Calculations on a metal with a share of the trapped electrons at an O vacancy holding one H (charge -1; with two electrons trapped on metals) in amorphous InGaZnO4 (cooled at 270 K/ps) with HSE06 ΔSCF on r²SCAN geometries (remark: not checked against measurements; a learned potential made the glass; most sites may ionize in a larger cell; some sites include a lasting rearrangement of the glass; most sites are probably less stable than at charge +1) yield an intersite spread in the chemical shift of the Ga 2p photoelectron binding energy (1σ, restricted to the 4 sites where that atom is Ga) of 0.17 eV.